According to DFT-PBEsol, LiNb3O8 (Cm, monoclinic) has a Voigt–Reuss–Hill shear modulus of 47.27 GPa, a VRH Young's modulus of 125.6 GPa, a ν_VRH of 0.328, a polycrystalline longitudinal sound velocity of 6.536 km s⁻¹, a shear sound speed (polycrystalline) of 3.306 km s⁻¹ and a ΘD (elastic) of 466.5 K.
At the SevenNet-0 (machine-learned potential) level, BeCd3SeTe3 (R3m, rhombohedral) shows a Voigt–Reuss–Hill shear modulus of 8.02 GPa, a VRH Young's modulus of 22.56 GPa, an elastic stiffness coefficient c11 of 45.81 GPa, an elastic stiffness coefficient c12 of 36.78 GPa, an elastic stiffness coefficient c13 of 30.44 GPa and an elastic stiffness coefficient c33 of 79.13 GPa.
According to MACE-MPA-0 (machine-learned potential), PdPt2Te3Se3 (R3, rhombohedral) has a Voigt–Reuss–Hill shear modulus of 23.18 GPa, a VRH Young's modulus of 61.47 GPa, an ω_max(Γ) of the simulation cell of 173.3 cm-1, a ΔE_mix vs. P3m1 PdTeSe and P3m1 PtTeSe of -3.231 meV/atom, a ν_VRH of 0.326 and a polycrystalline longitudinal sound velocity of 3.207 km s⁻¹.
At the PET-OMat-S (machine-learned potential) level, Hf2Zr3TaCu2 (I4mm, tetragonal) shows a Voigt–Reuss–Hill shear modulus of 53.82 GPa, a VRH Young's modulus of 139.4 GPa, an ω_max(Γ) of the simulation cell of 203.0 cm-1, a ΔE_mix vs. P4/mmm HfZr2Cu and P4/mmm HfTa2Cu of 9.681 meV/atom, a ν_VRH of 0.295 and a polycrystalline longitudinal sound velocity of 4.303 km s⁻¹.
At the PET-OMAD-S (machine-learned potential) level, PtCuS2 (Pmna, orthorhombic) shows a Voigt–Reuss–Hill shear modulus of 18.46 GPa, a VRH Young's modulus of 51.99 GPa, a ν_VRH of 0.408, a polycrystalline longitudinal sound velocity of 3.969 km s⁻¹, a shear sound speed (polycrystalline) of 1.562 km s⁻¹ and a ΘD (elastic) of 202.2 K.
According to SevenNet-l3i5 (machine-learned potential), Sr2Cu2SSeF2 (P4mm, tetragonal) has a Voigt–Reuss–Hill shear modulus of 26.46 GPa, a VRH Young's modulus of 69.26 GPa, an elastic stiffness coefficient c11 of 113.8 GPa, an elastic stiffness coefficient c12 of 30.27 GPa, an elastic stiffness coefficient c13 of 44.64 GPa and an elastic stiffness coefficient c33 of 80.10 GPa.
According to PET-OMAD-S (machine-learned potential), Hg6ZnS2Se5 (R3m, rhombohedral) has a Voigt–Reuss–Hill shear modulus of 14.91 GPa, a VRH Young's modulus of 40.90 GPa, an elastic stiffness coefficient c11 of 76.89 GPa, an elastic stiffness coefficient c12 of 41.69 GPa, an elastic stiffness coefficient c13 of 38.31 GPa and an elastic stiffness coefficient c33 of 88.23 GPa.
According to DFT-PBEsol, Cs3K3TeS2Se3 (R3, rhombohedral) has a Voigt–Reuss–Hill shear modulus of 7.10 GPa, a VRH Young's modulus of 18.44 GPa, an elastic stiffness coefficient c11 of 26.66 GPa, an elastic stiffness coefficient c12 of 14.63 GPa, an elastic stiffness coefficient c13 of 9.16 GPa and an elastic stiffness coefficient c33 of 20.48 GPa.
At the PET-OMat-S (machine-learned potential) level, RbY2TlS4 (P-6m2, hexagonal) shows a Voigt–Reuss–Hill shear modulus of 24.29 GPa, a VRH Young's modulus of 61.35 GPa, an elastic stiffness coefficient c11 of 80.65 GPa, an elastic stiffness coefficient c12 of 27.00 GPa, an elastic stiffness coefficient c13 of 24.04 GPa and an elastic stiffness coefficient c33 of 77.31 GPa.
At the DFT-PBEsol level, GaAl2BSb4 (Amm2, orthorhombic) shows a Voigt–Reuss–Hill shear modulus of 33.27 GPa, a VRH Young's modulus of 84.18 GPa, a ν_VRH of 0.265, an empirically predicted hardness HV of 5.023 GPa, a polycrystalline longitudinal sound velocity of 4.591 km s⁻¹ and a shear sound speed (polycrystalline) of 2.595 km s⁻¹.
At the PET-OMat-S+D3(BJ) (machine-learned potential) level, KLi2Sb (R3m, rhombohedral) shows a Voigt–Reuss–Hill shear modulus of 10.25 GPa, a VRH Young's modulus of 25.98 GPa, an elastic stiffness coefficient c11 of 60.22 GPa, an elastic stiffness coefficient c12 of 9.76 GPa, an elastic stiffness coefficient c13 of 0.60 GPa and an elastic stiffness coefficient c33 of 34.05 GPa.
According to PET-OMat-S (machine-learned potential), Y2Si3N6 (C2/m, monoclinic) has a Voigt–Reuss–Hill shear modulus of 75.09 GPa, a VRH Young's modulus of 191.0 GPa, an ω_max(Γ) of the simulation cell of 954.8 cm-1, a ν_VRH of 0.272, a polycrystalline longitudinal sound velocity of 7.625 km s⁻¹ and a shear sound speed (polycrystalline) of 4.270 km s⁻¹.
At the SevenNet-0 (machine-learned potential) level, Ca2MgS3 (P-3m1, trigonal) shows a Voigt–Reuss–Hill shear modulus of 27.38 GPa, a VRH Young's modulus of 71.89 GPa, an elastic stiffness coefficient c11 of 97.89 GPa, an elastic stiffness coefficient c12 of 49.38 GPa, an elastic stiffness coefficient c13 of 44.12 GPa and an elastic stiffness coefficient c33 of 105.2 GPa.
According to DFT-PBEsol, Sn4Pb2SeTe5 (P3m1) has a Voigt–Reuss–Hill shear modulus of 29.40 GPa, a VRH Young's modulus of 73.11 GPa, an elastic stiffness coefficient c11 of 85.08 GPa, an elastic stiffness coefficient c12 of 20.70 GPa, an elastic stiffness coefficient c13 of 36.65 GPa and an elastic stiffness coefficient c33 of 68.73 GPa.
According to GFN1-xTB (tight binding), ordered Sn0.6Si0.4 (I41/amd, tetragonal) has a Voigt–Reuss–Hill shear modulus of 20.95 GPa, a VRH Young's modulus of 56.80 GPa, an elastic stiffness coefficient c11 of 96.37 GPa, an elastic stiffness coefficient c12 of 45.85 GPa, an elastic stiffness coefficient c13 of 55.39 GPa and an elastic stiffness coefficient c33 of 84.54 GPa.
According to PET-OMat-S (machine-learned potential), LaAgCdP2 (P3m1, trigonal) has a Voigt–Reuss–Hill shear modulus of 34.74 GPa, a VRH Young's modulus of 89.66 GPa, an elastic stiffness coefficient c11 of 134.9 GPa, an elastic stiffness coefficient c12 of 42.54 GPa, an elastic stiffness coefficient c13 of 43.31 GPa and an elastic stiffness coefficient c33 of 114.8 GPa.